Computed values

[HSE06 + SOC] Ag₄HgGe₂S₇ (space group Cc, monoclinic), p-type carriers: Seebeck coefficient at 300 K (doping 1e+18 per cm³) = 586 μV/K, Seebeck coefficient at 300 K (doping 1e+19 per cm³) = 388 μV/K, Seebeck coefficient at 300 K (doping 1e+20 per cm³) = 195 μV/K, Seebeck coefficient at 300 K (doping 1e+21 per cm³) = 41 μV/K
[r2SCAN + SOC] Ag2O3 (space group Fdd2), electrons (remark: The undoped crystal's own electrons and holes change the coefficient by 10 μV/K or more up to 10¹⁸ per cm³ at 600 K and up to 10¹⁹ at 900 K, and the second set's often at heavier doping and lower temperature too. Those values hang on the gap, and on giving electrons and holes the same relaxation time. r2SCAN usually makes a gap too narrow. HSE06 gives these bands a gap of 1.71 eV): Seebeck coefficient at 300 K (doping 1e+18 per cm³) = -591 μV/K, Seebeck coefficient at 300 K (doping 1e+19 per cm³) = -394 μV/K, Seebeck coefficient at 300 K (doping 1e+20 per cm³) = -206 μV/K, Seebeck coefficient at 300 K (doping 1e+21 per cm³) = -59 μV/K
[HSE06 + SOC] pyrochlore Tl₂Pt₂O₇, electron transport: Seebeck coefficient at 300 K (doping 1e+18 per cm³) = -390 μV/K, Seebeck coefficient at 300 K (doping 1e+19 per cm³) = -201 μV/K, Seebeck coefficient at 300 K (doping 1e+20 per cm³) = -64 μV/K
[r2SCAN + SOC] MgCrO4 (space group C2/m), holes (remark: The holes are so heavy that they may hop rather than move in bands, which the calculation assumes): Seebeck coefficient at 300 K (doping 1e+18 per cm³) = 763 μV/K, Seebeck coefficient at 300 K (doping 1e+19 per cm³) = 564 μV/K, Seebeck coefficient at 300 K (doping 1e+20 per cm³) = 366 μV/K, Seebeck coefficient at 300 K (doping 1e+21 per cm³) = 165 μV/K
[HSE06 + SOC] Ag₃AsO₄ (space group C2/c, monoclinic), p-type carriers: Seebeck coefficient at 300 K (doping 1e+18 per cm³) = 625 μV/K, Seebeck coefficient at 300 K (doping 1e+19 per cm³) = 428 μV/K, Seebeck coefficient at 300 K (doping 1e+20 per cm³) = 237 μV/K, Seebeck coefficient at 300 K (doping 1e+21 per cm³) = 81 μV/K
[HSE06 + SOC] KC₆O₃NH₂Cl₂ (space group P-1, triclinic), electron transport (remark: The electrons are so heavy that they may hop rather than move in bands, which the calculation assumes): Seebeck coefficient at 300 K (doping 1e+18 per cm³) = -691 μV/K, Seebeck coefficient at 300 K (doping 1e+19 per cm³) = -492 μV/K, Seebeck coefficient at 300 K (doping 1e+20 per cm³) = -296 μV/K, Seebeck coefficient at 300 K (doping 1e+21 per cm³) = -109 μV/K
[HSE06 + SOC] alpha-Li₃BN₂, p-type carriers: Seebeck coefficient at 300 K (doping 1e+18 per cm³) = 681 μV/K, Seebeck coefficient at 300 K (doping 1e+19 per cm³) = 483 μV/K, Seebeck coefficient at 300 K (doping 1e+20 per cm³) = 285 μV/K, Seebeck coefficient at 300 K (doping 1e+21 per cm³) = 96 μV/K
[r2SCAN + SOC] InGaS₃ (space group Cmc2₁, orthorhombic), p-type carriers: Seebeck coefficient at 300 K (doping 1e+18 per cm³) = 655 μV/K, Seebeck coefficient at 300 K (doping 1e+19 per cm³) = 457 μV/K, Seebeck coefficient at 300 K (doping 1e+20 per cm³) = 264 μV/K, Seebeck coefficient at 300 K (doping 1e+21 per cm³) = 99 μV/K
[r2SCAN + SOC] ordered In₀.₈₇₅Al₀.₁₂₅As (space group F-43m, cubic), p-type carriers (remark: The undoped crystal's own electrons and holes change the coefficient by 10 μV/K or more up to 10¹⁸ per cm³ at 600 K and up to 10¹⁹ at 900 K, and the second set's often at heavier doping and lower temperature too. Those values, of which some even have their sign reversed, hang on the gap, and on giving electrons and holes the same relaxation time. r2SCAN usually makes a gap too narrow. HSE06 gives these bands a gap of 0.63 eV): Seebeck coefficient at 300 K (doping 1e+18 per cm³) = 467 μV/K, Seebeck coefficient at 300 K (doping 1e+19 per cm³) = 273 μV/K, Seebeck coefficient at 300 K (doping 1e+20 per cm³) = 113 μV/K, Seebeck coefficient at 300 K (doping 1e+21 per cm³) = 43 μV/K
[r2SCAN + SOC] rock salt TmBi, p-type carriers (remark: The undoped crystal's own electrons and holes change the coefficient by 10 μV/K or more up to 10²¹ per cm³ at 300 K, up to 10²¹ at 600 K and up to 10²¹ at 900 K, and the second set's often at heavier doping and lower temperature too. Those values, of which some even have their sign reversed, hang on the overlap, and on giving electrons and holes the same relaxation time. r2SCAN can close a real gap. In the DFT code and without spin-orbit coupling, HSE06 gives these bands no gap): Seebeck coefficient at 300 K (doping 1e+18 per cm³) = -6 μV/K, Seebeck coefficient at 300 K (doping 1e+19 per cm³) = -6 μV/K, Seebeck coefficient at 300 K (doping 1e+20 per cm³) = -6 μV/K, Seebeck coefficient at 300 K (doping 1e+21 per cm³) = -1 μV/K
[r2SCAN + SOC] BiPdSbO₆ (space group P312, trigonal), p-type carriers (remark: The undoped crystal's own electrons and holes change the coefficient by 10 μV/K or more up to 10¹⁹ per cm³ at 900 K, and the second set's often at heavier doping and lower temperature too. Those values hang on the gap, and on giving electrons and holes the same relaxation time. r2SCAN usually makes a gap too narrow. HSE06 gives these bands a gap of 1.62 eV): Seebeck coefficient at 300 K (doping 1e+18 per cm³) = 645 μV/K, Seebeck coefficient at 300 K (doping 1e+19 per cm³) = 447 μV/K, Seebeck coefficient at 300 K (doping 1e+20 per cm³) = 254 μV/K, Seebeck coefficient at 300 K (doping 1e+21 per cm³) = 103 μV/K
[r2SCAN + SOC] La₃AgSnS₇ (space group P6₃, hexagonal), electron transport: Seebeck coefficient at 300 K (doping 1e+18 per cm³) = -652 μV/K, Seebeck coefficient at 300 K (doping 1e+19 per cm³) = -454 μV/K, Seebeck coefficient at 300 K (doping 1e+20 per cm³) = -262 μV/K, Seebeck coefficient at 300 K (doping 1e+21 per cm³) = -80 μV/K